First-principles data

With DFT-r2SCAN, we obtain for tetragonal YC2 in I4/mmm (-2% uniaxial strain along [110]) a unit-cell parameter a of 3.648 angstrom, a c-axis lattice parameter of 6.190 angstrom, a crystallographic density Dx of 4.553 g/cm3, an average nearest-neighbour interatomic distance of 1.678 angstrom, a shortest bond length from Y to its first coordination sphere of 2.448 angstrom and a d_max from Y to its first coordination shell of 2.691 angstrom. When unstrained YC2 (CaC2 type, I4/mmm) is measured, a = 3.664, c = 6.169 Å (297 K, neutron diffraction) and the density is 4.528 g/cm³.